DFT results

At the CHGNet 0.3.0 (machine-learned potential) level, Ag4Cu3Al in Pmm2 shows an atomic volume of 15.4 Å³ per atom.
According to LDA (VWN), tetragonal Hf2TiCN2 in No. 107 has a DOS within ~0.2 eV of E_F of 0.320 states/eV per atom.